| Formula | System | Method | Remark | Initial-state part of the Cl 2p3/2 shift (relative to Cl bonded to 3 F in gaseous ClF3, after adding the adsorbate-free surface's work function) [eV] |
|---|---|---|---|---|
| NH-terminated TiN(111) (1 ML of NH on the sites of the next N layer) | Cl atom (in ClF, which has no bond to the surface; bonded to F; accepting 2 H bonds from N) of reacted ClF3 (split into ClF2 (on Ti) and F (on Ti)), θ = 1.08 nm⁻² | r2SCAN ΔSCF on r2SCAN+rVV10 geometries | not checked against measurements; an idealized termination; other products may be lower | -6.47 |